Formula  Case  Theory  Remark  Quadrupole coupling C_Q of ¹⁷O [MHz]
amorphous InGaZnO4 (cooled at 3 K/ps)  O atom (bonded to 1 In and 2 Ga; 1.84 Å from the defect) at interstitial H (charge +1; as a hydroxyl; nearest metals Ga at 2.3 Å, Ga at 2.4 Å, In at 2.6 Å, Ga at 3.0 Å and Ga at 3.0 Å)  LAK on r²SCAN geometries  such values missed their lab check; a learned potential made the glass  4.76